compound, symmetry, case, functional, remark, result
ZrTaSnSe6, P3m1, -, vdW-DF-cx, -, density of states N(E) averaged over approximately EF ± 0.2 eV 0.305 states/eV per atom
B19 MoRh, -, -1.2% uniaxial strain along [010], DFT-PBEsol, -, density of states N(E) averaged over approximately EF ± 0.2 eV 0.768 states/eV per atom; average Fermi velocity 5.232 10⁵ m/s; energy relative to the unstrained structure 3.430 meV atom⁻¹; uniaxial stress (tension positive) -6.390 GPa
rhombohedral Co2NiIn2, "R3m, No. 160", -, PBEsol+SOC, -, density of states N(E) averaged over approximately EF ± 0.2 eV 1.310 states/eV per atom; maximum site-projected spin moment 1.516 Bohr magnetons; maximum absolute site-resolved orbital moment m_orb 0.115 Bohr magnetons
hcp Sr, -, -, sX-LDA, -, density of states N(E) averaged over approximately EF ± 0.2 eV 1.385 states/eV per atom; average Fermi velocity 2.897 10⁵ m/s
monoclinic Cu2Te2S, "C2/m, No. 12", "+3% biaxial strain in the (001) plane, other dimensions held", DFT-PBEsol, -, density of states N(E) averaged over approximately EF ± 0.2 eV 0.479 states/eV per atom; energy relative to the unstrained structure 16.11 meV atom⁻¹; mean in-plane stress (negative in compression) 3.663 GPa
LaPdGa5, P4/mmm, -, DFT-HSE06, doubtful, density of states N(E) averaged over approximately EF ± 0.2 eV 0.350 states/eV per atom
tetragonal LaZrSi, "P4/nmm, No. 129", -, LAK, -, density of states N(E) averaged over approximately EF ± 0.2 eV 1.187 states/eV per atom
NbTa2Mo, Fm-3m, on the lattice of NbW2Mo, DFT-HSE06, -, density of states N(E) averaged over approximately EF ± 0.2 eV 0.869 states/eV per atom; average Fermi velocity 7.331 10⁵ m/s
trigonal CGe2Si5, "P3m1, No. 156", +2.25% shear strain between [11-20] and [1-100], OFR2, -, density of states N(E) averaged over approximately EF ± 0.2 eV 0.069 states/eV per atom
Cu3Ti-type Cu3Sn, -, +1.5% shear strain between [010] and [100], DFT-PBEsol, -, density of states N(E) averaged over approximately EF ± 0.2 eV 0.266 states/eV per atom; energy relative to the unstrained structure 0.640 meV atom⁻¹; shear stress 0.962 GPa
cubic CaAgCu4, "F-43m, No. 216", -, DFT-HSE06, -, density of states N(E) averaged over approximately EF ± 0.2 eV 0.378 states/eV per atom
tetragonal HfAsP, "P4/nmm, No. 129", -, DFT (LDA), -, density of states N(E) averaged over approximately EF ± 0.2 eV 0.345 states/eV per atom
Hf2Si, I4/mcm, "+2% uniaxial strain along [110], other dimensions held", DFT-PBEsol, -, density of states N(E) averaged over approximately EF ± 0.2 eV 0.403 states/eV per atom; energy relative to the unstrained structure 5.947 meV atom⁻¹; uniaxial stress (tension positive) 5.149 GPa
orthorhombic Ta2Mo, "Fmmm, No. 69", -, HISS, -, density of states N(E) averaged over approximately EF ± 0.2 eV 0.709 states/eV per atom; average Fermi velocity 6.614 10⁵ m/s
cubic BaCu2, "Fd-3m, No. 227", on the lattice of BaPd2, DFT-PBEsol, -, density of states N(E) averaged over approximately EF ± 0.2 eV 0.365 states/eV per atom; isotropically averaged Drude plasma energy 2.632 eV; ρ × λ (directional average) 29.69 10⁻¹⁶ Ω m²
tetragonal Mg2TiCd, "P4/mmm, No. 123", -, WC, not the ground state, density of states N(E) averaged over approximately EF ± 0.2 eV 0.878 states/eV per atom; average Fermi velocity 3.322 10⁵ m/s; spin polarization P close to the Fermi level -7.49 %; maximum site-projected spin moment 0.657 Bohr magnetons